Simulation summary

bare cubic TaN(100), distorted, surface Ta atom (bonded to 5 N, and to N of the adsorbate; 0.5 Å below the adsorbate-free surface's top heavy atom) beside reacted SiMe3(NHSiMe3) (split into C3H10NSi (on Ta) and C3H9Si (on Ta)), coverage 0.65 per nm² by r²SCAN+rVV10 (remark: the thin slab distorts; the surface is metastable, as it has a lower form; other products may be lower) -> shortest bond length Ta-N 2.18 Å, longest bond length Ta-N 2.34 Å, bond length Ta-N (to the adsorbate) 2.02 Å